formula & space group & method & result \\
\hline
Co5NiAl6 & Cmmm & DFT-r2SCAN & resistivity times mean free path along worst axis 37.2 ×10⁻¹⁶ Ω m²; spin polarisation of current 15 % \\
monoclinic La-In compound La5In2 & C2/c & DFT-r2SCAN & resistivity times mean free path along worst axis 38.4 ×10⁻¹⁶ Ω m² \\
tetragonal yttrium hafnium rhodium boride (Y2HfRh5B2) & P4/mbm & DFT-r2SCAN & resistivity times mean free path along worst axis 65.6 ×10⁻¹⁶ Ω m² \\
Co2VIn & P4/mmm & DFT-r2SCAN & resistivity times mean free path along worst axis 117 ×10⁻¹⁶ Ω m²; spin polarisation of current 6 % \\
Zr10Zn3Bi3 & P-62m & DFT-r2SCAN & resistivity times mean free path along worst axis 69.6 ×10⁻¹⁶ Ω m² \\
monoclinic Ba-Rh-Ir-Ga compound Ba2RhIrGa6 & C2/m & DFT-r2SCAN & resistivity times mean free path along worst axis 49.5 ×10⁻¹⁶ Ω m² \\
orthorhombic strontium manganese aluminum selenide (Sr2MnAlSe5) & Cmc2_1 & r2SCAN+rVV10 & resistivity times mean free path along worst axis 76.4 ×10⁻¹⁶ Ω m²; spin polarisation of current 100 % \\
monoclinic Mg-Pt-Zn compound Mg16PtZn12 & Cm & DFT-r2SCAN & resistivity times mean free path along worst axis 22.4 ×10⁻¹⁶ Ω m² \\
Ag2GaAl6 & Immm & DFT-r2SCAN & resistivity times mean free path along worst axis 9.35 ×10⁻¹⁶ Ω m² \\
orthorhombic Ga-Bi compound Ga4Bi & Imma & DFT-r2SCAN & resistivity times mean free path along worst axis 16.3 ×10⁻¹⁶ Ω m² \\
orthorhombic Pd-Al compound Pd6Al5 & Immm & DFT-r2SCAN & resistivity times mean free path along worst axis 13.9 ×10⁻¹⁶ Ω m² \\
orthorhombic V-Ru-Zn compound VRu2Zn & Cmcm & DFT-r2SCAN & resistivity times mean free path along worst axis 16.1 ×10⁻¹⁶ Ω m² \\
La2IrAuZn4 & Amm2 & DFT-r2SCAN & resistivity times mean free path along worst axis 23.5 ×10⁻¹⁶ Ω m² \\
orthorhombic Sr-Pt-Al compound SrPt2Al & Pnma & DFT-r2SCAN & resistivity times mean free path along worst axis 30.9 ×10⁻¹⁶ Ω m² \\
orthorhombic Sr-Rh-Sn compound SrRh6Sn6 & Immm & DFT-r2SCAN & resistivity times mean free path along worst axis 84.5 ×10⁻¹⁶ Ω m² \\
rhombohedral Ba-Pt-In compound BaPt2In & R-3m & DFT-r2SCAN & resistivity times mean free path along worst axis 68.7 ×10⁻¹⁶ Ω m² \\
hcp Ho & - & DFT-r2SCAN & resistivity times mean free path along worst axis 19.6 ×10⁻¹⁶ Ω m²; spin polarisation of current 2 % \\
orthorhombic Ca-Ag-In compound Ca5Ag6In & Immm & DFT-r2SCAN & resistivity times mean free path along worst axis 22.1 ×10⁻¹⁶ Ω m² \\
rhombohedral Sr-Ca-Al compound Sr4CaAl9 & R-3m & DFT-r2SCAN & resistivity times mean free path along worst axis 73.6 ×10⁻¹⁶ Ω m² \\
tetragonal calcium palladium silver arsenide (Ca2Pd4AgAs3) & P-4m2 & DFT-r2SCAN & resistivity times mean free path along worst axis 16.9 ×10⁻¹⁶ Ω m² \\
Ti2NbGe & P4/mmm & DFT-r2SCAN & resistivity times mean free path along worst axis 12.9 ×10⁻¹⁶ Ω m² \\
rhombohedral Y8Ge3Se4S & R-3m & DFT-r2SCAN & resistivity times mean free path along worst axis 29.2 ×10⁻¹⁶ Ω m² \\
tetragonal Y-Cu-Bi compound Y5Cu2Bi & I4/mcm & DFT-r2SCAN & resistivity times mean free path along worst axis 28.1 ×10⁻¹⁶ Ω m² \\
orthorhombic Pd-Zn compound Pd2Zn & Pnma & DFT-r2SCAN & resistivity times mean free path along worst axis 26.5 ×10⁻¹⁶ Ω m² \\